First-principles data

| crystal | symmetry | system | method | remark | result |
|---|---|---|---|---|---|
| SrTa2O6 (strontium metatantalate) | No. 123 | +2% (001) biaxial strain, out-of-plane dimension fixed | DFT-PBEsol | - | optical transition energy (median) 5.904 eV; elastic strain energy 15.90 meV/atom; avg. in-plane stress (+ = tension) 9.229 GPa |
| Y3NiZn2Al3 | P-62m | - | SevenNet-l3i5 (machine-learned potential) | - | V/N 19.8 Å³ per atom |
| 2H-copper(I) aluminate | No. 194 | ε_[11-20] = +2.4%, uniaxial | DFT-r2SCAN | - | elastic strain energy 4.746 meV/atom; uniaxial stress σ (positive in tension) 6.523 GPa |
| Hg3Pb3S2Te4 | No. 99 | - | vdW-DF2 | - | density of states N(E) averaged over approximately EF ± 0.4 eV 0.457 states/eV per atom |
| Al8Ir | No. 139 | under 5 GPa pressure | DFT-r2SCAN | - | (V − V0)/V0 -3.793 % |
| AuIr3Y4 | No. 123 | ε_[100] = +1%, uniaxial | DFT-r2SCAN | doubtful | density of states N(E) averaged over approximately EF ± 0.2 eV 0.419 states/eV per atom |
| SnLi2I4 | No. 1 | P1 ordered phase, 62% dissimilar pairs | DFT-HSE06 | - | calculated electronic band gap 2.54 eV |
| theta-tantalum mononitride | No. 187 | under +2.25% shear between [1-100] and [11-20] | r2SCAN+SOC | - | density of states N(E) averaged over approximately EF ± 0.2 eV 0.019 states/eV per atom |
| ordered PbZnSe0.5Te1.5 | No. 25 | - | PET-MAD-S 1.6 (machine-learned potential) | without LO-TO splitting | highest-frequency Γ mode without LO–TO splitting 148 cm⁻¹ |
| Bi2YLa | No. 123 | - | DFT-PBEsol | - | E_f -0.99 eV/atom |
| CsGaTe2 | Ama2 | - | DFT-r2SCAN | - | average electron effective mass 0.76 mₑ |
| Pb4P5N3 | No. 146 | - | PET-OMat-S (machine-learned potential) | - | elastic constant C44 9.23 GPa; ν_VRH 0.388; polycrystalline longitudinal sound velocity 2.245 km s⁻¹; S-wave velocity of the polycrystalline material 0.959 km s⁻¹; elastic-constant Debye temperature TD 114.5 K |
| AgScSrTe3 | No. 11 | - | MACE-MPA-0+D3(BJ) (machine-learned potential) | doubtful: it relaxed to a cell whose proportions differ from the given one's by over 8% | Voigt–Reuss–Hill shear modulus 21.49 GPa; isotropic Young's modulus in the Voigt–Reuss–Hill (VRH) scheme 54.62 GPa; ν_VRH 0.271; polycrystalline longitudinal sound velocity 3.340 km s⁻¹; S-wave velocity of the polycrystalline material 1.871 km s⁻¹; elastic-constant Debye temperature TD 203.9 K |
| LiNbPt2 | P4/mmm | -1% biaxial strain in the (001) plane | WC | - | density of states N(E) averaged over approximately EF ± 0.2 eV 0.614 states/eV per atom |
| Bi5AlBa2 | No. 107 | - | DFT-r2SCAN | - | minimum optical phonon frequency ω_min at the Γ point (imaginary modes negative) 26.86 cm⁻¹ |
| CrMo6Ta | No. 65 | - | DFT-HSE06 | without LO-TO splitting | highest-frequency Γ mode without LO–TO splitting 276 cm⁻¹ |
| wolframite-type nickel(II) molybdate | - | ε_[010] = -0.8%, uniaxial | DFT-HSE06 | - | net spin moment 0.33 μB/atom |
| VS2 | P42/mnm | - | PBEsol+SOC | - | density of states N(E) averaged over approximately EF ± 0.2 eV 0.776 states/eV per atom |
| CdSr2H6 | No. 164 | - | DFT (LDA) | - | V/N 11.8 Å³ per atom |
| GaCuSi2O6 | No. 146 | +2% (0001) biaxial strain, out-of-plane dimension fixed | rSCAN | - | average electron effective mass 0.35 mₑ |
| Pd15Nb2HfSi3 | No. 65 | ε_[010] = +0.8%, uniaxial | DFT-HSE06 | - | density of states N(E) averaged over approximately EF ± 0.4 eV 0.454 states/eV per atom |
| Sc4CSeS2 | No. 74 | Imma ordered phase, 62% dissimilar pairs | DFT-PBEsol | - | compression modulus 111 GPa |
| GaNbF3 | No. 221 | - | rev-vdW-DF2 | - | density of states N(E) averaged over approximately EF ± 0.2 eV 1.237 states/eV per atom |
| BeAg2GeTe3S | P1 | - | DFT (LDA) | - | E_f -0.19 eV/atom |
| Cu3Mo4O12 | No. 204 | - | DFT-HSE06 | doubtful: it includes the strain energy of another functional's geometry | E_f -1.50 eV/atom |
| TaSi2 (tantalum disilicide) | No. 12 | -3% strain along [001], no Poisson relaxation | DFT-r2SCAN | - | density of states N(E) averaged over approximately EF ± 0.2 eV 0.530 states/eV per atom; elastic strain energy 11.97 meV/atom; uniaxial stress σ (positive in tension) -8.037 GPa |
| In9Al3O2 | P-3m1 | - | DFT-PBEsol | - | volumetric mass density 6.236 g/cm3; mean NN distance 2.480 angstrom; unit cell dimension a 6.888 angstrom; unit-cell edge length c 7.428 angstrom; mean radius of the first coordination shell around the indium site 2.414 angstrom |
| AlV8 | No. 71 | - | TM | - | density of states N(E) averaged over approximately EF ± 0.2 eV 1.334 states/eV per atom |
| C5H5N3S | No. 2 | - | DFT (LDA) | doubtful | average electron effective mass 2.12 mₑ |
| GaMn3Hf2 | No. 166 | under 10 GPa pressure | DFT-r2SCAN | - | (V − V0)/V0 -4.524 % |
| Rb2Al2PbSn | P4mm | +6.75% shear strain between [110] and [001] | vdW-DF-C09 | - | calculated electronic band gap 0.00 eV |
| Ag4Au4Ge | No. 139 | - | DFT-HSE06 | - | V/N 17.6 Å³ per atom |